Calculated properties

Cd5STe2Se2 (C2/m) by r2SCAN (remark: doubtful: the cell and its end members may not have kept one structure) → E_mix (ref. Cd5SSe4 and Cd5STe4, both I4/m) 15.10 meV/atom